DFT results

Q: What does DFT-r2SCAN give for ordered Cd0.125Hg0.125Zn0.75Te0.875Se0.125 (Cm)?
A: The average distance between Te and its 4 nearest neighbours is 2.697 Å and the average distance between Se and its 4 nearest neighbours is 2.544 Å.

Task: estimate the DFT-HSE06 result for ordered Mg0.25Cd0.25Zn0.5Te0.25Se0.75 (Pm).
Answer: average distance between Te and its 4 nearest neighbours 2.709 Å and average distance between Se and its 4 nearest neighbours 2.562 Å

Q: What does DFT-r2SCAN give for Zn3Cd3S2Te4 (Pm)?
A: The average distance between Te and its 4 nearest neighbours is 2.737 Å.

Task: estimate the DFT-HSE06 result for ordered IrSbTe0.5S0.5 (P21).
Answer: average distance between Te and its 4 nearest neighbours 2.635 Å and average distance between S and its 4 nearest neighbours 2.545 Å

Q: What does DFT-r2SCAN give for Ag4Si2Te5Se (Cm)?
A: The average distance between Te and its 4 nearest neighbours is 2.704 Å and the average distance between Se and its 4 nearest neighbours is 2.583 Å.

Task: estimate the DFT-HSE06 result for Mg3S2Te (Cm).
Answer: average distance between Te and its 4 nearest neighbours 2.730 Å

Task: estimate the DFT-r2SCAN result for ordered Ag2SiTe0.5Se2.5 (Cm).
Answer: average distance between Te and its 4 nearest neighbours 2.699 Å and average distance between Se and its 4 nearest neighbours 2.548 Å

Task: estimate the DFT-PBEsol result for Cd3ZnTe3Se (Cm).
Answer: average distance between Te and its 4 nearest neighbours 2.752 Å and average distance between Se and its 4 nearest neighbours 2.604 Å